{"formula": "Ti2NbIn", "sg": "P4/mmm", "case": "(110) surface, 9.4 Å film", "xc": "r2SCAN", "surface energy [J/m2]": 1.85}
{"formula": "TaSn2", "sg": "I4/mcm", "case": "(101) surface, 6.5 Å film", "xc": "PET-OMat-S (machine-learned potential)", "remark": "doubtful: the cells may differ in a second way, such as a distortion that only some of them made, so their differences needn't come from the stated change", "surface energy [J/m2]": 0.97}
{"formula": "IrPZr (100)", "sg": "Pnma", "case": "6.5 Å slab", "xc": "PET-OMat-S (machine-learned potential)", "surface energy [J/m2]": 2.22}
{"formula": "HfCu2Si2", "sg": "I4/mmm", "case": "(100) surface, 5.5 Å film", "xc": "HSE06", "remark": "doubtful: it includes the strain energy of another functional's geometry", "surface energy [J/m2]": 1.82}
{"formula": "AlCoLa (010)", "sg": "C2/m", "case": "6.6 Å slab", "xc": "PBEsol", "surface energy [J/m2]": 1.39}
{"formula": "GaIn2Sr4 (10-11)", "sg": "R-3m", "case": "4.8 Å slab", "xc": "BEEF-vdW", "remark": "doubtful: it includes the strain energy of another functional's geometry", "surface energy [J/m2]": 0.57}
{"formula": "CuLaO3 (010)", "sg": "Pbcm", "case": "6.3 Å slab", "xc": "SevenNet-0 (machine-learned potential)", "surface energy [J/m2]": 0.83}
{"formula": "GeTiV (001)", "sg": "I4/mmm", "case": "13.8 Å slab", "xc": "HSE06", "remark": "doubtful: it includes the strain energy of another functional's geometry", "surface energy [J/m2]": 1.78}
{"formula": "As2BaSc2 (101)", "sg": "I4/mmm", "case": "4.2 Å slab", "xc": "PBEsol", "surface energy [J/m2]": 0.88}
{"formula": "Ge2NpPd2 (100)", "sg": "I4/mmm", "case": "4.1 Å slab", "xc": "mBEEF", "remark": "doubtful: it includes the strain energy of another functional's geometry", "surface energy [J/m2]": 1.21}
{"formula": "AlCa2F8 (100)", "sg": "C2/m", "case": "8.8 Å slab", "xc": "LDA", "surface energy [J/m2]": 0.75}
{"formula": "Co2Pt (100)", "sg": "C2/m", "case": "15.4 Å slab", "xc": "EAM (force field)", "surface energy [J/m2]": 2.78}